Relaxed structures from a DFT study of Cl on O's site next to Mg on Al's site in Al2O3 (R-3c)

They can include metastable forms, forms that only their symmetry keeps from distorting, and reference structures, such as a clean host or a free molecule. Many lattices were held, and may come from another functional. Learned potentials proposed many of the starting structures, and made any amorphous part.

A supercell with the defect (75 Al, 1 Cl, 1 Mg and 113 O atoms, charge +1, net moment 1 μB), relaxed in HSE06:
190
Lattice="4.7596 10.9917 -4.3321 7.1393 -9.6178 -4.3321 -11.8989 -1.374 -4.3321" pbc="T T T"
Al -0.014 -0.015 -11.069
Al 0.005 -2.745 -10.584
Al 2.367 1.359 -10.579
Al -2.419 1.388 -10.494
O -3.088 -5.363 -9.763
O -3.109 -2.847 -9.756
O -0.734 -1.258 -9.75
O -0.729 1.272 -9.754
O 4.015 1.257 -9.754
O 1.639 2.866 -9.763
O -0.922 4.11 -9.774
O -0.918 -4.111 -9.749
O 1.652 -2.861 -9.749
O 4.026 -1.267 -9.747
O -3.331 0.004 -9.72
O 1.452 -0.012 -9.733
O 6.2 0.002 -9.744
O -3.151 2.864 -9.677
O -3.123 5.379 -9.741
Al -4.735 -5.501 -8.917
Al 0.015 -5.477 -8.892
Al -2.386 -1.369 -8.902
Al 2.377 -1.381 -8.906
Al 7.127 -1.358 -8.905
Al -4.794 2.738 -8.875
Al 4.732 2.734 -8.902
Al -0.002 2.757 -8.899
Al -2.368 6.858 -8.904
Al -2.376 -4.109 -8.417
Al 2.392 -4.126 -8.416
Al -4.77 0.001 -8.401
Al 0.003 -0.003 -8.425
Al 4.745 -0.01 -8.424
Al 9.5 -0.01 -8.417
Al -2.404 4.114 -8.406
Al 2.371 4.135 -8.425
Al -4.757 8.214 -8.424
Mg -4.847 -8.149 -8.028
O -3.765 -9.694 -7.566
O -1.661 -8.352 -7.605
O 0.736 -6.756 -7.571
O -3.927 -6.605 -7.563
O -6.209 -5.529 -7.593
O -1.432 -5.476 -7.58
O 3.315 -5.503 -7.57
O -4.03 -4.185 -7.595
O 0.741 -4.231 -7.581
O 5.492 -4.233 -7.595
O -6.409 -2.642 -7.581
O -1.649 -2.628 -7.587
O 3.114 -2.641 -7.582
O 7.868 -2.621 -7.59
O -3.837 -1.365 -7.574
O 0.923 -1.379 -7.585
O 5.675 -1.377 -7.582
O 10.441 -1.364 -7.588
O -6.415 -0.118 -7.564
O -1.652 -0.104 -7.586
O 3.104 -0.118 -7.582
O 7.846 -0.109 -7.572
O -4.048 1.484 -7.557
O 0.721 1.489 -7.585
O 5.445 1.477 -7.569
O -6.236 2.742 -7.564
O 3.277 2.748 -7.584
O -1.462 2.75 -7.58
O -4.05 4.011 -7.557
O 0.721 4.014 -7.586
O 5.433 4.015 -7.566
O -6.413 5.607 -7.579
O -1.655 5.601 -7.589
O 3.101 5.611 -7.574
O -3.837 6.858 -7.581
O 0.918 6.883 -7.585
O -6.418 8.125 -7.59
O -1.649 8.124 -7.583
O -4.004 9.696 -7.593
O -6.646 -8.391 -7.492
O 10.178 1.476 -7.542
O 7.895 2.747 -7.524
Al 0.004 -2.748 -6.756
Al 2.37 1.367 -6.758
Al -0.004 5.507 -6.759
Al -7.195 -6.852 -6.707
Al 2.383 -6.87 -6.728
Al -2.345 -6.846 -6.729
Al 4.763 -2.756 -6.742
Al -4.755 -2.739 -6.741
Al 9.515 -2.703 -6.74
Al 7.075 1.347 -6.703
Al -7.111 1.357 -6.699
Al -2.388 1.375 -6.741
Al -4.764 5.496 -6.727
Al 4.736 5.506 -6.731
Al -2.377 9.606 -6.738
Al 2.354 -9.618 -6.257
Al -4.736 -5.477 -6.263
Al 0.004 -5.489 -6.257
Al -7.123 -1.38 -6.253
Al -2.382 -1.375 -6.262
Al 2.388 -1.389 -6.268
Al 7.132 -1.377 -6.257
Al -0.008 2.758 -6.271
Al -9.422 2.875 -6.299
Al -2.387 6.87 -6.259
Al 2.376 6.885 -6.269
Al 7.115 6.853 -6.253
Al 4.781 -5.504 -6.246
Al 4.736 2.747 -6.249
Al -4.755 2.754 -6.237
O -10.252 1.341 -5.658
O 6.484 -5.595 -5.482
O -10.216 -1.523 -5.451
O 3.986 -9.738 -5.384
Cl 6.392 -8.224 -5.384
O 1.627 -8.128 -5.407
O -0.925 -6.87 -5.418
O 3.801 -6.866 -5.389
O -3.099 -5.592 -5.389
O 1.636 -5.599 -5.403
O -5.485 -4.012 -5.419
O -0.731 -4.01 -5.42
O 4.045 -4.026 -5.414
O -8.042 -2.768 -5.424
O 1.465 -2.765 -5.432
O 6.223 -2.754 -5.419
O -3.3 -2.739 -5.413
O -5.483 -1.485 -5.41
O -0.721 -1.494 -5.436
O 4.032 -1.498 -5.416
O -7.852 0.101 -5.401
O -3.103 0.111 -5.41
O 1.653 0.106 -5.442
O 6.396 0.102 -5.405
O -5.676 1.374 -5.397
O -0.925 1.379 -5.43
O 3.823 1.374 -5.399
O -3.105 2.634 -5.408
O 1.645 2.64 -5.417
O 6.369 2.626 -5.381
O -7.84 2.655 -5.415
O -5.482 4.236 -5.401
O -0.728 4.242 -5.422
O 4.006 4.22 -5.392
O -3.301 5.496 -5.412
O 1.447 5.523 -5.444
O 6.193 5.485 -5.403
O -0.735 6.771 -5.423
O 4.022 6.75 -5.414
O 6.412 8.344 -5.419
O 1.643 8.364 -5.416
O 3.844 9.568 -5.448
Al -0.003 0.002 -4.651
Al -2.384 -4.112 -4.573
Al 2.391 -4.117 -4.574
Al -4.754 -0.003 -4.565
Al 4.755 -0.016 -4.567
Al -2.38 4.126 -4.577
Al 2.347 4.156 -4.63
Al 4.757 8.223 -4.564
Al -9.484 -0.064 -4.534
Al 4.459 -8.26 -4.391
Al 2.284 -6.827 -4.072
Al 0 -2.784 -4.126
Al 4.786 -2.767 -4.099
Al -4.762 -2.746 -4.096
Al 2.382 1.343 -4.121
Al -7.132 1.38 -4.073
Al -2.376 1.36 -4.099
Al -0.016 5.544 -4.125
Al 4.765 5.497 -4.089
O -1.649 -2.86 -3.259
O 3.135 -2.887 -3.257
O 0.808 -1.329 -3.318
O -1.43 -0.053 -3.284
O 3.312 -0.01 -3.257
O 0.735 1.246 -3.294
O -1.633 2.858 -3.27
O 0.966 4.193 -3.316
O 3.121 5.414 -3.262
O 3.063 -5.379 -3.23
O 0.912 -4.125 -3.246
O -4.037 -1.26 -3.245
O -6.216 0.001 -3.241
O -4.017 1.258 -3.234
O 3.086 2.834 -3.199
Al 0.061 2.865 -2.563
Al -2.397 -1.385 -2.413
Al 2.466 -1.417 -2.418
Al 0.115 -0.259 -2.081
